Mg2Rh4Ga3 (C2/m, #12) / r2SCAN meta-GGA / mean Bader charge on magnesium atoms 1.60 e / mean Bader charge on rhodium atoms -1.06 e / mean Bader charge on gallium atoms 0.34 e
Hf4MoPd3 (P4/mmm, #123) / r2SCAN meta-GGA / mean Bader charge on hafnium atoms 1.44 e / mean Bader charge on molybdenum atoms -1.18 e / mean Bader charge on palladium atoms -1.52 e
Tl2SnTeSe (P21/m) / r2SCAN+rVV10 / mean Bader charge on thallium atoms 0.45 e / mean Bader charge on tin atoms 0.61 e / mean Bader charge on tellurium atoms -0.66 e / mean Bader charge on selenium atoms -0.84 e
BaCa10Mg2 (Fmmm) / r2SCAN meta-GGA / mean Bader charge on barium atoms 1.02 e / mean Bader charge on magnesium atoms -2.05 e
HfZr2NiPd3As4 (Pm, #6) / r2SCAN meta-GGA / mean Bader charge on hafnium atoms 1.79 e / mean Bader charge on zirconium atoms 1.64 e / mean Bader charge on nickel atoms -0.17 e / mean Bader charge on palladium atoms -0.47 e / mean Bader charge on arsenic atoms -0.87 e
Hf6FeSi2 (P-62m, #189) / r2SCAN meta-GGA / mean Bader charge on hafnium atoms 1.02 e / mean Bader charge on iron atoms -2.13 e / mean Bader charge on silicon atoms -2.00 e
Ba5Nb5O14 (P2/m) / r2SCAN meta-GGA / mean Bader charge on barium atoms 1.51 e / mean Bader charge on niobium atoms 2.24 e / mean Bader charge on oxygen atoms -1.34 e
KTa(PO4)2 (P-3, #147) / r2SCAN meta-GGA / mean Bader charge on potassium atoms 0.92 e / mean Bader charge on tantalum atoms 3.16 e / mean Bader charge on phosphorus atoms 3.89 e / mean Bader charge on oxygen atoms -1.48 e
Ba4BiSbO8 (Cmmm, #65) / r2SCAN meta-GGA / mean Bader charge on barium atoms 1.55 e / mean Bader charge on bismuth atoms 1.93 e / mean Bader charge on antimony atoms 2.97 e / mean Bader charge on oxygen atoms -1.39 e
PrNHCl (P6_3mc, #186) / r2SCAN meta-GGA / mean Bader charge on praseodymium atoms 2.07 e / mean Bader charge on nitrogen atoms -1.62 e / mean Bader charge on hydrogen atoms 0.35 e / mean Bader charge on chlorine atoms -0.80 e
Hg2(HF2)F3 (Cmcm, #63) / r2SCAN meta-GGA / mean Bader charge on mercury atoms 1.37 e / mean Bader charge on hydrogen atoms 0.74 e / mean Bader charge on fluorine atoms -0.70 e
C6H4N2O2S3 (P2_1/c, #14) / r2SCAN+rVV10 / mean Bader charge on carbon atoms 0.17 e / mean Bader charge on hydrogen atoms 0.14 e / mean Bader charge on oxygen atoms -1.37 e / mean Bader charge on nitrogen atoms -1.25 e / mean Bader charge on sulfur atoms 1.21 e